r2SCAN+U+rVV10 gives tetragonal K₃Mn₂Cl₇ (space group I4/mmm, #139) an elastic constant (C11) of 56.6 GPa, an elastic constant (C12) of 14.1 GPa, an elastic constant (C13) of 17.5 GPa, an elastic constant (C33) of 53.0 GPa, an elastic constant (C44) of 9.2 GPa and an elastic constant (C66) of 13.4 GPa. HSE06 predicts that tetragonal Rb₂AuPuO₆ (space group I4/mmm, #139) has a calculated band gap of 1.82 eV.